{"compound": "Sr2Ga3", "space_group": "Cmcm", "system": "(001) surface, 10.8 Å film", "method": "HSE06", "work function [eV]": 3.2}
{"compound": "YZr5N6(010) surface", "space_group": "C2/m", "system": "14.6 Å thin film", "method": "HSE06", "work function [eV]": 2.5}